First-principles data

Calculations on GaZn4Ca5(101) surface in P4/mmm, tetragonal (thickness t = 10.6 Å) with r2SCAN+SOC (remark: doubtful: it includes the strain energy of another functional's geometry) yield a surface energy of 0.91 J/m2. With DFT-HSE06, we obtain for V_{Pt}^{×} (10-fold site) in NiPt2HfSi4 in Pm, monoclinic (relative to the pure elements, supercell of 32 atoms) (remark: doubtful: it includes the strain energy of another functional's geometry) a ΔE_f of 1.51 eV. With HISS+SOC, we obtain for Cd3S2Te(010) surface in Fdd2, orthorhombic (thickness t = 19.2 Å) a CBM depth below vacuum of 4.15 eV. With DFT-r2SCAN, we obtain for P substituting for Se in Y8BiTe4Se3 in R-3m (1 in 6) an a of 8.512 Å, a c lattice constant of 21.13 Å, an average nearest-neighbor distance at the 6-coordinate dopant site of 2.747 Å and a ΔV/V (per-atom volumes) of -0.162 %. With DFT-HSE06, we obtain for NbW3Mo6 in P21/m a density of states within about 0.4 eV of the Fermi energy of 0.380 states/eV per atom. Calculations on Sb_{Nb} (site 1 of 3) in Nb2SSe3 in P-6m2, hexagonal (1 in every 12 substituted) with rVV10 yield a density of states within about 0.4 eV of the Fermi energy of 0.694 states/eV per atom. With DFT-r2SCAN, we obtain for Cu_{Pd} in Ni4PdCo3 in Pmm2, orthorhombic (1 in every 4 substituted) an a of 2.491 Å, a unit-cell parameter b of 3.526 Å, a c lattice constant of 10.10 Å, an average nearest-neighbor distance at the 12-coordinate dopant site of 2.546 Å and a ΔV/V (per-atom volumes) of -1.137 %. With DFT-PBEsol, we obtain for Cu_{Cd} (site 3 of 3) in Cd5MgS6 in R3, rhombohedral (1 in every 20 substituted) a total spin magnetic moment of the cell of 0.994 μ_B and a largest on-site spin moment of 0.313 μ_B.